Computed values

Q: What does r2SCAN+rVV10 shifted to the HSE06 gap give for rhombohedral S1 Sb2 Te2 (R-3m)?
A: The long-wavelength refractive index is 5.01, the optical dielectric constant is 25.1, the refractive index at a wavelength of 589 nm is 5.72, the static electronic birefringence is 0.608, the 589 nm birefringence is 0.126 and the photon energy at which the direct absorption coefficient reaches 1 μm⁻¹ is 0.84 eV.

Task: estimate the r2SCAN+U+rVV10 shifted to the HSE06 gap result for monoclinic Cl8 Mn1 Pb2 Sr1 (P2/m).
Answer: long-wavelength refractive index 1.90, optical dielectric constant 3.59, refractive index at a wavelength of 589 nm 1.95, static electronic birefringence 0.027, 589 nm birefringence 0.026 and constringence 25

Q: What does r2SCAN shifted to the HSE06 gap give for orthorhombic Pd1 Rb2 Rh2 S4 (Fmmm)?
A: The long-wavelength refractive index is 2.82, the optical dielectric constant is 7.93, the refractive index at a wavelength of 589 nm is 2.85, the static electronic birefringence is 0.787, the 589 nm birefringence is 0.461 and the photon energy at which the direct absorption coefficient reaches 1 μm⁻¹ is 1.27 eV.

Q: What does r2SCAN+rVV10 shifted to the HSE06 gap give for rhombohedral Np3 Rb3 S8 Zr1 (R-3m)?
A: The long-wavelength refractive index is 2.55, the optical dielectric constant is 6.50, the refractive index at a wavelength of 589 nm is 2.62, the static electronic birefringence is 0.620, the 589 nm birefringence is 0.631 and the photon energy at which the direct absorption coefficient reaches 1 μm⁻¹ is 1.07 eV.

Q: What does r2SCAN+U+rVV10 shifted to the HSE06 gap give for trigonal Br1 Cl1 V1 (P3m1)?
A: The long-wavelength refractive index is 1.92, the optical dielectric constant is 3.70, the refractive index at a wavelength of 589 nm is 1.96, the static electronic birefringence is 0.069, the 589 nm birefringence is 0.079 and the constringence is 33.

Q: What does r2SCAN+U+rVV10 shifted to the HSE06 gap give for trigonal Cl6 Co1 Rb1 Sb1 (P312)?
A: The long-wavelength refractive index is 1.85, the optical dielectric constant is 3.42, the refractive index at a wavelength of 589 nm is 1.91, the static electronic birefringence is 0.058, the 589 nm birefringence is 0.069 and the constringence is 19.

Task: estimate the r2SCAN+rVV10 shifted to the HSE06 gap result for monoclinic C<sub>13</sub>H<sub>18</sub>N<sub>2</sub>O (P2<sub>1</sub>).
Answer: long-wavelength refractive index 1.70, optical dielectric constant 2.89, refractive index at a wavelength of 589 nm 1.73, static electronic birefringence 0.043, 589 nm birefringence 0.048 and constringence 35

Q: What does r2SCAN+rVV10 shifted to the HSE06 gap give for monoclinic As1 Cd1 I3 Zn2 (Pm)?
A: The long-wavelength refractive index is 2.36, the optical dielectric constant is 5.59, the refractive index at a wavelength of 589 nm is 2.56, the static electronic birefringence is 0.036, the 589 nm birefringence is 0.065 and the photon energy at which the direct absorption coefficient reaches 1 μm⁻¹ is 2.44 eV.